First-principles data

We ran RPBE on a single Fe adatom at a triangular-microfacet step edge (B step) on the (111) face of Rh (remark: the same calculation in r2SCAN+rVV10 missed its lab check on metal adatoms) and found that its Ead at the lower side of the step edge (isolated-atom reference, negative = stable) is -4.218 eV.
We ran r2SCAN+rVV10 on the isolated Sb adatom on Al(111) at an A step (square microfacet) (remark: not checked against measurements) and found that its Ead at the lower side of the step edge (isolated-atom reference, negative = stable) is -3.577 eV.